Calculated properties

At the binary-encounter-Bethe (BEB) theory on Hartree-Fock orbitals with an ωB97M-V threshold level, gaseous GaHMe (name: hydrido(methyl)gallium) (remark: not checked against measurements) shows an electron-impact ionization rate coefficient (Maxwellian electrons, kT = 2 eV) of 5.2e-16 m³/s, an electron-impact ionization rate coefficient (Maxwellian electrons, kT = 3 eV) of 2.8e-15 m³/s, an electron-impact ionization rate coefficient (Maxwellian electrons, kT = 5 eV) of 1.3e-14 m³/s and an electron-impact ionization rate coefficient (Maxwellian electrons, kT = 10 eV) of 5.7e-14 m³/s.

According to r2SCAN+rVV10, a free-standing (011) film of 8 cation layers cut from polar orthorhombic (Pca21) ZrO2 (polar axis c, with 3 NH3 taken up on each face per 38 Å² cell) (remark: not checked against measurements; it may have no barrier to the lower form; only metastable) has a mean bond length of NH2 bound to 1 cation (at the polarization's negative face) of 2.20 Å, a mean Bader charge of NH2 bound to 1 cation (at the polarization's negative face) of -0.64 e, a mean bond length of NH3 bound to 1 cation (at the polarization's negative face) of 2.37 Å, a mean Bader charge of NH3 bound to 1 cation (at the polarization's negative face) of 0.04 e, a mean bond length of O bound to 2 cations (at the polarization's negative face) of 2.06 Å and a mean Bader charge of O bound to 2 cations (at the polarization's negative face) of -1.30 e.

According to LAK ΔSCF on r2SCAN geometries, a hydroxyl's O at interstitial H (charge +1) in a-GaZnO (Ga:Zn = 1:1) (remark: a learned potential made the glass; some sites include a lasting rearrangement of the glass) has a scatter (1σ) of the core-level O 1s binding-energy shift (over 7 sites) of 0.42 eV.

At the r2SCAN+rVV10 level, ZnEt2 adsorbed on diamond(100)-(2×1), with one H on each dimer atom (not dissociated, surface concentration 0.99E14 cm-2) shows a deformation energy of the surface of 0.00 eV, a deformation energy of the adsorbate of 0.01 eV, an interaction energy of the deformed adsorbate and surface of -0.51 eV and a nonlocal dispersion term of the adsorption energy of -0.38 eV.